DFT results

monoclinic Al5InN6 in C2/m
functional: PET-OMat-S (machine-learned potential)
volume: 9 Å³/atom

tetragonal ZrAl3(100), 4.0 Å film
functional: SevenNet-l3i5 (machine-learned potential)
surface energy: 1.5 J/m2

YAu4Ag in F-43m, neutral Ag-on-Y antisite, 24-atom cell
functional: DFT (PBEsol)
mean outward shift of the defect site's first shell of neighbours: -0.032 Å
largest shift of a host atom: 0.352 Å

monoclinic ordered Si0.5Sn0.5 in Cm
functional: AM05
density of states within about 0.2 eV of the Fermi level: 0.061 states/eV per atom

tetragonal LaCuOSe(100) in P4/nmm, 8.0 Å film
functional: DFT (PBEsol)
ionization energy: 3.7 eV

tetragonal ZrWTe8 in P422
functional: DFT (PBEsol)
lattice constant a: 6.481 Å
lattice constant c: 6.874 Å
density: 7.454 g/cm³
mean distance to the nearest neighbour: 2.840 Å
shortest distance between two atoms: 2.829 Å

2H-SnS2 in P-3m1, P_S defect, under +1.6% of biaxial strain in the (0001) plane, 1 in 18
functional: r2SCAN+D3(BJ)
computed widest gap near the Fermi level: 1.143 eV
computed gap between filled and empty levels: 0.000 eV
experimental value: undoped SnS2 (hexagonal, P-3m1): band gap = 2.3 eV

tetragonal ordered Hf0.5Zr2.5N4 in I-4
functional: DFT (PBEsol)
mean electronic relative permittivity: 7.255
long-wavelength refractive index (mean over directions): 2.694

Li8Se3S in Pm-3m
functional: MACE-MPA-0 (machine-learned potential)
volume: 18 Å³/atom

tetragonal LaRhGe3 in I4mm
functional: DFT (PBEsol)
energy of formation: -0.8 eV/atom

NbRu3Al2 in P-3m1, (10-10) surface, 11.3 Å film
functional: DFT (PBE)
work function: 4.4 eV

CrB-type YGe(001), 11.9 Å film
functional: DFT (PBEsol)
density of states within about 0.2 eV of the Fermi level: 0.527 states/eV per atom